{"formula": "H_i in a-In-Ga-Zn-O (In:Ga:Zn = 2:3:1)", "case": "realization no. 5 of the 174-atom cell, electron chemical potential at the CBM, atomic reference ½H2", "xc": "HISS", "remark": "a learned potential made the glass; the activation energy is too high, to judge by measurements; the highest saddle's energy is only estimated", "formation energy of the most stable site plus percolation barrier for migration, charge +1 [eV]": 0.84}
{"formula": "fragmentation of gaseous WBr2⁺ to WBr⁺ and a neutral Br atom", "xc": "ωB97M-V//ωB97X-D3(BJ)", "remark": "not checked against measurements", "energy change on dissociation at 0 K [eV]": 3.71}
{"formula": "tantalum nitride", "sg": "P-6m2", "case": "WC-type, uniaxial tension along [10-11], other stress components relaxed", "xc": "PBEsol", "true tensile stress at 12.5% strain [GPa]": 38.5, "true tensile stress at 13.8% strain [GPa]": 37.0, "true tensile stress at 15% strain [GPa]": 35.6}
{"formula": "HfO2 + 3.12 at.% Mg (cation basis), orthorhombic Pbca, antipolar, with 1.56% of O sites empty to balance the dopant charge", "case": "Hf31MgO63 SQS supercell, one configuration, matched to the polar phase's (001) plane at -1% biaxial strain, own lowest-energy orientation", "xc": "r2SCAN+rVV10", "cell volume per cation [Å³]": 32.61, "in-plane film stress, averaged over the two in-plane directions (tensile > 0) [GPa]": -3.3}
{"formula": "germanium", "sg": "Fd-3m", "case": "Ge recoil, PKA bonded to 4 Ge, 144-atom supercell, T = 0 K, recoil about 3° off [100] and 52° from the direction to a bonded neighbor, impact parameter 1.9 Å with the Ge atom 1.5 Å ahead", "xc": "r2SCAN molecular dynamics", "remark": "not checked against measurements; from the kinematics of one head-on collision with a free atom", "kinematic threshold energy Eth of incident H ions for any lasting lattice damage [eV]": 304, "kinematic threshold energy Eth of incident He ions for any lasting lattice damage [eV]": 82.8, "kinematic threshold energy Eth of incident B ions for any lasting lattice damage [eV]": 36.4, "kinematic threshold energy Eth of incident F ions for any lasting lattice damage [eV]": 24.9, "kinematic threshold energy Eth of incident Ar ions for any lasting lattice damage [eV]": 17.9, "kinematic threshold energy Eth of incident As ions for any lasting lattice damage [eV]": 16.4}
{"formula": "gaseous In(OAc)3", "case": "name: tris(acetato)indium", "xc": "ωB97M-V//ωB97X-D3(BJ)", "remark": "not checked against measurements", "first vertical ionization energy [eV]": 10.65, "adiabatic ionisation potential (AIP) for forming the rearranged cation [eV]": 9.63, "adiabatic electron affinity (EA_a) [eV]": 0.85, "anion vertical electron detachment energy (VEDE) [eV]": 3.07}
{"formula": "amorphous Al2O3 surface bearing 7.2 OH groups per nm²", "case": "reaction O-H* + Si(nPr)Cl3 → O-Si(nPr)Cl2* + HCl (Si(nPr)Cl3 = trichloro(propyl)silane), 10 Pa gas pressure, 1.11 nm² cell", "xc": "transition-state theory on r2SCAN+rVV10", "remark": "not checked against measurements; one patch of a glass that a learned potential made; other bonds change too; the slab has a lower form", "Arrhenius activation energy for desorption of the gaseous product at 250 °C [eV]": 0.42, "base-10 logarithm of the Arrhenius A factor for release of the gaseous product from the surface, in s⁻¹, at 250 °C": 15.2, "log10 of the desorption rate constant of the gaseous product in s⁻¹ at 250 °C": 11.2}
{"formula": "NH adlayer on the Si-terminated CoSi2(111) surface", "case": "slab area 1.12 × 10⁻¹⁴ cm² per cell", "xc": "r2SCAN+rVV10//rev-vdW-DF2", "remark": "not checked against measurements; the surface itself rearranges; at best metastable in rev-vdW-DF2; lies above a mixture of thinner and denser layers in rev-vdW-DF2", "mean energy of formation per adsorbate from NH3(g) and H2(g) at 13.5 per nm² [eV]": 0.12}
{"formula": "gaseous TiCp(NH2)2⁻", "case": "triplet, anion of: diamido(cyclopentadienyl)titanium", "xc": "B2GP-PLYP-D3(BJ)//ωB97X-D3(BJ)", "remark": "the singlet is spin-contaminated, so the true gap may differ much", "ΔE(triplet → singlet) excluding zero-point energy [eV]": 0.21}
{"formula": "removal of one oxygen atom from an isolated WOCl3 molecule to leave WCl3", "xc": "B2GP-PLYP-D3(BJ)//ωB97X-D3(BJ)", "remark": "not checked against measurements", "BDE at 0 K [eV]": 7.27}
{"formula": "wet-etch step in which aqueous HF2⁻ breaks the Si-H bond of SiGeSn (modeled as the cluster Si(SiH3)(SnH3)(OH)-H)", "case": "1 M etchant, +3 explicit H2O, direct reaction, no adduct formed", "xc": "ωB97M-V/SMD//B3LYP-D4", "remark": "this method missed its lab check", "E_elec(RC) rel. to isolated reactants [kJ/mol]": -39.6, "electronic energy of the transition state relative to the separated reactants (Si-F forms, Si-H breaks and 3 H transfers) [kJ/mol]": 71.3, "electronic energy of the post-reaction complex with respect to the separated reactants [kJ/mol]": -97.8}
{"formula": "surface reaction NH3(ads) + O(ads) → NH2(ads) + OH(ads) on Co/Si-terminated CoSi(100)", "xc": "r2SCAN+rVV10//rev-vdW-DF2", "remark": "not checked against measurements; the energy of spin polarization is rev-vdW-DF2's; the slab's lower magnetic state isn't used", "energy of reaction with all species adsorbed separately [eV]": -0.19}
{"formula": "HF adsorbed on TiN(111) with O occupying all sites of the next N layer", "case": "adsorbed as the whole molecule, 1.08 per square nanometre", "xc": "r2SCAN+rVV10", "remark": "an idealized termination", "d_min(H···O) for F-H···O hydrogen bonds donated by the adsorbate [Å]": 1.76, "largest change in d(F–H) from the free to the adsorbed molecule [Å]": 0.012}
{"formula": "AlN(0001) slab with a mixed top termination of 75% Al–NH2 and 25% Al–NH3", "case": "Cl atom (in Cl5Si2; bonded to Si; one of 5 alike) of reacted Si2Cl6 (split into Cl5H2NSi2 (with NH2 from the slab, with no bond to the surface) and Cl (on Al)), adsorption density 1.00 nm⁻²", "xc": "HSE06 ΔSCF on r2SCAN+rVV10 geometries", "remark": "its lab check passed, but had no case like this; the slab has an unscreened polarization field; the slab's own field lowers the top's lines by roughly 0.55 eV against the substrate's; other products may be lower", "BE(Cl 2p3/2) relative to E_vac of the surface prior to adsorption (single-line experimental calibration) [eV]": 204.62}
{"formula": "F⁻ production by DEA to gas-phase C2F5COF with CF3CFCFO as the neutral fragment", "case": "parent molecule: pentafluoropropionyl fluoride", "xc": "ωB97M-V//ωB97X-D3(BJ)", "remark": "not checked against measurements", "thermochemical threshold at 0 K [eV]": 1.25}
{"formula": "ionizing collision of an electron with a free CdBr molecule yielding Cd + Br⁺ + 2e", "xc": "PBE0-D3(BJ)//ωB97X-D3(BJ)", "remark": "not checked against measurements", "thermochemical threshold at 0 K [eV]": 13.35}
{"formula": "an isolated pair of neutral S and In atoms", "case": "lowest electronic state found, spin-unrestricted", "xc": "scalar-relativistic r2SCAN", "number of excess majority-spin electrons at a distance of 1.3 Å": 1, "number of excess majority-spin electrons at a distance of 1.4 Å": 1, "number of excess majority-spin electrons at a distance of 1.5 Å": 1, "number of excess majority-spin electrons at a distance of 1.6 Å": 1, "number of excess majority-spin electrons at a distance of 1.8 Å": 1, "number of excess majority-spin electrons at a distance of 2 Å": 1}
{"formula": "3C-SiC", "sg": "F-43m", "case": "N on C's site next to interstitial H, in its lowest form at each charge", "xc": "r²SCAN", "remark": "the pair may not be bound; not checked against measurements", "lowest principal value of the defect elastic dipole, q = +2, Fermi energy at the valence-band maximum (expansion positive) [eV]": -4.1, "intermediate principal double-force moment of the defect (elastic dipole, positive = expansive), charge +2, Fermi level at the top of the valence band [eV]": 0.8, "largest eigenvalue of the defect force-dipole tensor at charge +2, with the Fermi level at the valence band edge (positive when the defect expands the lattice) [eV]": 2.6}
{"formula": "the aqueous cleavage of the Ga-O bond of Ga(OH)2(H2O)-OIn(OH)2(H2O) (a cluster model of an oxide of In, Ga, Zn or Sn, such as IGZO or ITO) by HCl", "case": "3 further explicit waters, etchant at 1 mol/L, its parts already together, a path on which the metal first binds the new group", "xc": "ωB97M-V/C-PCM//B3LYP-D4", "remark": "this method missed its lab check; rough, as its top isn't a saddle; the metal has fewer neighbors than in many solids, so may react far more easily than its film; the metal may hold too few waters; ωB97M-V's barriers on metals are below measured ones; forms with a further bridge, which can be much lower, were left out", "Gibbs free energy barrier at 25 °C (largest rise from the reactants or any preceding minimum) [kJ/mol]": 37.3, "per-bond log10 TST rate (rate in s⁻¹) for 1 M preassociated etchant at T = 25 °C": 6.3}
{"formula": "amorphous InGaZnO4", "case": "O atom (bonded to 1 In, 2 Ga and 1 Zn; 2.90 Å from the defect) at an O vacancy (charge +2; the missing O was bonded to 1 In, 1 Ga and 1 Zn; nearest metals Zn at 2.0 Å, Ga at 2.3 Å, In at 2.5 Å, Ga at 3.1 Å and Ga at 3.3 Å)", "xc": "LAK on r2SCAN geometries", "remark": "such values missed their lab check; a learned potential made the glass", "oxygen-17 quadrupolar coupling C_Q [MHz]": -3.37}
{"formula": "pentatitanium trisilicide", "sg": "P63/mcm", "case": "Na diffusion by exchange with a vacancy, Ti sublattice, paired with V_Ti, rich limits at the elemental references or the onset of spontaneous vacancy formation, other compounds not considered", "xc": "r²SCAN", "remark": "this method missed its lab check; diffusion in real samples may be far faster", "Q with thermal equilibrium vacancies (Ti-rich limit) [eV]": 5.52, "Q with thermal equilibrium vacancies (Si-rich limit) [eV]": 4.22}
{"formula": "gaseous Zr(NEt2)", "case": "name: (diethylamido)zirconium", "xc": "ωB97M-V//ωB97X-D3(BJ)", "Zr 4d component of the MO hosting the attached electron after geometry relaxation of the anion [%]": 91, "weight of the relaxed anion's excess-electron orbital outside the span of the occupied free-atom shells [%]": 6, "excess-electron orbital RMS radius (optimised anion) [Å]": 1.7}
{"formula": "a-SiO2 in the dried state (surface concentration of free OH: 1.4/nm²) with Si sites that are strained and exposed", "case": "reaction PH3 → PH2* + H* (opening one of the surface's Si-O bonds), 1.45 nm² of surface per supercell", "xc": "rev-vdW-DF2//r2SCAN+rVV10", "remark": "not checked against measurements; one patch of a glass that a learned potential made; the slab has a lower form", "ΔE_rxn (separated reactants → adsorbed products, surface annealed) [eV]": -0.61}
{"formula": "O vacancy with 2 N in place of 2 O beside it near the interface of amorphous Al2O3 on bixbyite In2O3(001)", "case": "0.0 Å inside the bixbyite In2O3 layer, measured from interface 1", "xc": "HISS", "remark": "one site in one model; one charge is only metastable; includes a wider rearrangement of the stack; the same calculation in HSE06 missed its lab check", "ε(+3/+2) − E_VBM of bixbyite In2O3 [eV]": 3.64}
{"formula": "elementary step SiH2Br* + * → SiH2* + Br* on tetragonal WSi2(112) with Si termination", "xc": "RPBE//rev-vdW-DF2", "remark": "not checked against measurements", "energy of reaction with all species adsorbed separately [eV]": -0.42}
{"formula": "amorphous In-Ga-Zn-O (In:Ga:Zn = 2:1:1)", "case": "O atom (bonded to 3 In and 1 Ga; 2.52 Å from the defect) at an O vacancy (charge +2; the missing O was bonded to 3 In and 1 Zn; nearest metals In at 2.2 Å, In at 2.2 Å, In at 2.4 Å, Zn at 2.9 Å and In at 3.6 Å)", "xc": "r²SCAN", "remark": "such values missed their lab check; a learned potential made the glass; includes a lasting rearrangement of the glass", "oxygen-17 quadrupolar coupling C_Q [MHz]": -2.57, "asymmetry parameter η of the electric field gradient tensor": 0.89}
{"formula": "the gas-phase reaction Ru(Me-amd)2 → Ru(Me-amd) + Me-amd", "case": "Me-amd: N,N'-dimethylacetamidinato", "xc": "a collision-limit estimate on ωB97M(2)//PBE0-D3(BJ)", "remark": "not checked against measurements; a ground state's spin is unsure", "log10 of an upper bound on the high-pressure rate constant in s⁻¹ at 200 °C": -30.4, "log10 of an upper bound on the high-pressure rate constant in s⁻¹ at 300 °C": -21.4, "log10 of an upper bound on the high-pressure rate constant in s⁻¹ at 400 °C": -15.1}
{"formula": "substitutional C on the S site in freestanding 2H-MoS2 monolayer", "xc": "HSE06", "remark": "such values missed their lab check", "trap level Et − Ev (+1/0) [eV]": -0.23, "donor ionization energy (+1/0) [eV]": 2.45, "charge-state transition energy E(+1/0) on the absolute vacuum scale [eV]": -6.61, "acceptor ionization energy (0/−1) [eV]": 1.53, "trap depth Ec − Et (0/−1) [eV]": 0.69, "charge-state transition energy E(0/-1) on the absolute vacuum scale [eV]": -4.84}
{"formula": "hafnon (hafnium silicate)", "case": "Zn incorporated on the Hf sublattice, chemical potentials referenced to the elemental phases", "xc": "rev-vdW-DF2 with HSE06 band edges", "remark": "not checked against measurements", "formation energy for EF in the middle of the band gap [eV]": 7.31, "most stable charge state with the Fermi level at midgap [e]": -2}
{"formula": "B2LuRh3", "sg": "P6/mmm", "case": "r²SCAN geometry", "xc": "r2SCAN + Boltzmann transport with a constant relaxation time", "remark": "this method missed its lab check on Hall coefficients for a constant mean free path; may not be converged; so anisotropic that a polycrystal's value can lie far from the mean", "initial slope dρ_H/dB of the ordinary Hall resistivity for B ∥ a at 295 K (negative if electron-like) [×10⁻¹⁰ m³/C]": 1.78, "low-field ordinary RH (295 K, H ∥ c) [×10⁻¹⁰ m³/C]": 0.524, "direction-averaged ordinary low-field Hall coefficient RH at 295 K (negative for electrons) [×10⁻¹⁰ m³/C]": 1.36}
{"formula": "adatom of H on free-standing monolayer WSe2 (2H) under 2% biaxial tension", "xc": "dielectric-dependent range-separated hybrid r2SCAN", "most positive thermodynamically stable charge [e]": 1, "lower end of the range of stable charges [e]": -1}
{"formula": "Si(111), with one H on each top Si atom", "case": "etch step (*Si)SiF3 → *SiF + SiF2(g) (SiF2 leaving), 1.15 nm² cell", "xc": "ωB97M-V//r2SCAN+rVV10 with a CCSD(T) cluster correction", "remark": "r2SCAN+rVV10 missed its lab check on barriers", "reaction barrier [eV]": 2.38, "reverse barrier height referenced to the adsorbed products [eV]": 0.39, "maximum energy climb along the path through desorption, from any state to a later one [eV]": 2.38}